[DFT-r2SCAN] ScY2P2 (space group P4/mbm): average interband contribution to Im(ε) in the 800–2500 nm range = 11
[DFT-r2SCAN] Bi2IrZr3Hf3 (space group P-62m): average interband contribution to Im(ε) in the 800–2500 nm range = 31
[DFT-r2SCAN] Cu2IrSr (space group R3m): average interband contribution to Im(ε) in the 800–2500 nm range = 19
[DFT-r2SCAN] Mn5Ge (space group Cmmm): average interband contribution to Im(ε) in the 800–2500 nm range = 33
[DFT-r2SCAN] Rh2La2Ge (space group C2/c): average interband contribution to Im(ε) in the 800–2500 nm range = 32
[DFT-r2SCAN] GaTiZr (space group P4/nmm): average interband contribution to Im(ε) in the 800–2500 nm range = 27
[DFT-r2SCAN] SnNb2Zr (space group Cmcm): average interband contribution to Im(ε) in the 800–2500 nm range = 36
[DFT-r2SCAN] ZnAg3 (space group Pmmn): average interband contribution to Im(ε) in the 800–2500 nm range = 22
[DFT-r2SCAN] CoTaY (space group P4/nmm): average interband contribution to Im(ε) in the 800–2500 nm range = 17
[DFT-r2SCAN] Sn2Ag3Ba (space group C2/m): average interband contribution to Im(ε) in the 800–2500 nm range = 24
[DFT-r2SCAN] NbHf5 (space group P-62m): average interband contribution to Im(ε) in the 800–2500 nm range = 34
[DFT-r2SCAN] GaSc3Te2 (space group C2/m): average interband contribution to Im(ε) in the 800–2500 nm range = 20
[DFT-r2SCAN] Ti2Rh5Sn (space group Pbam): average interband contribution to Im(ε) in the 800–2500 nm range = 31
[r2SCAN+rVV10] BiIn2Se (space group I41/amd): average interband contribution to Im(ε) in the 800–2500 nm range = 20
[DFT-r2SCAN] GaNiNb (space group P63/mmc): average interband contribution to Im(ε) in the 800–2500 nm range = 29
[DFT-r2SCAN] Co4ScBaP4 (space group P4/mmm): average interband contribution to Im(ε) in the 800–2500 nm range = 28
[DFT-r2SCAN] RuNi2Ta (space group P4/mmm): average interband contribution to Im(ε) in the 800–2500 nm range = 35
[DFT-r2SCAN] Fe2TmB2 (space group I4/mmm): average interband contribution to Im(ε) in the 800–2500 nm range = 29
[DFT-r2SCAN] Zn2Pt9Ta (space group P4/mmm): average interband contribution to Im(ε) in the 800–2500 nm range = 34
[DFT-r2SCAN] Zn2PdMgY4 (space group R-3m): average interband contribution to Im(ε) in the 800–2500 nm range = 33
[r2SCAN+rVV10] ScTe (space group P4/nmm): average interband contribution to Im(ε) in the 800–2500 nm range = 13
[DFT-r2SCAN] Fe2C (space group Pnnm): average interband contribution to Im(ε) in the 800–2500 nm range = 35
[DFT-r2SCAN] CaBa4Sb3O12 (space group Im-3m): average interband contribution to Im(ε) in the 800–2500 nm range = 0.04
[DFT-r2SCAN] RuTbSi (space group Pnma): average interband contribution to Im(ε) in the 800–2500 nm range = 26
[DFT-r2SCAN] Mg5AgSe6 (space group C2/m): average interband contribution to Im(ε) in the 800–2500 nm range = 5.2
[DFT-r2SCAN] Sr2Ga7Si (space group P-4m2): average interband contribution to Im(ε) in the 800–2500 nm range = 25
[DFT-r2SCAN] Al3SrGe3 (space group R-3): average interband contribution to Im(ε) in the 800–2500 nm range = 11
[DFT-r2SCAN] La2RhIn (space group Pnma): average interband contribution to Im(ε) in the 800–2500 nm range = 34
[DFT-r2SCAN] Y5Si3C (space group P63/mcm): average interband contribution to Im(ε) in the 800–2500 nm range = 21
[DFT-r2SCAN] Pd2RhMg4 (space group Cmmm): average interband contribution to Im(ε) in the 800–2500 nm range = 38
[DFT-r2SCAN] AgCu3Sr2As4 (space group P-4m2): average interband contribution to Im(ε) in the 800–2500 nm range = 18
[DFT-r2SCAN] Nb2TaScC4 (space group P2/m): average interband contribution to Im(ε) in the 800–2500 nm range = 17